DFT results

* K4AuCuAs2 (space group C2/m), Ba substituting for K, 1 in 16: r²SCAN a-axis lattice constant 7.685 Å, lattice parameter b 9.930 Å, unit-cell edge length c 5.934 Å, avg. dopant–NN distance (15 neighbors) 3.680 Å, relative change in volume per atom -0.441 %
* Ba2Mg6Ge3 (space group #157), neutral barium vacancy, 33-atom simulation cell: r²SCAN mean radial displacement of the defect's first coordination shell (positive outward) -0.053 Å, maximum change in position of a host atom 0.296 Å
* La2Pt2SbP (space group P3m1): GGA-PBEsol atomic volume 22.7 Å³/atom
* TaPd2 (100) surface (space group #71), thickness t = 4.3 Å: HISS+SOC (remark: doubtful) work function φ 4.55 eV
* SiO2 (space group #5), antimony-for-silicon substitution (site 4 of 4), x_Sb = 5%: DD-RSH-CAM theoretical ε(lowest unoccupied) − ε(highest occupied) 5.716 eV, total spin magnetic moment of the cell 1 Bohr magnetons, largest on-site spin moment 0.236 Bohr magnetons
* Ga3As2Sb (space group #146), neutral gallium vacancy (site 4 of 4), 24-atom cell, μ_i = μ_i(pure element): GGA-PBEsol (remark: doubtful) E_form 2.71 eV
* Ca2Mg3In2 (space group #2): HSE06 density of states within about 0.4 eV of the Fermi energy 0.453 states/eV per atom
* Pb4SnSe2Te3 (space group Imm2), (010) surface, 6.3 Å film: r2SCAN+rVV10 IP 4.40 eV